First-principles data

Task: estimate the PBE0-1/3 result for BaSrInRh₃O₈ (#160).
Answer: shear modulus (Hill average) 34.12 GPa, Young's modulus (Hill average) 94.33 GPa, elastic constant C11 241.8 GPa, elastic constant C12 106.4 GPa, elastic constant C13 77.30 GPa and elastic constant C33 207.2 GPa

Task: estimate the GGA-PBEsol result for Zn₂Si₂Bi₃Sb (#5).
Answer: formation energy 0.2 eV/atom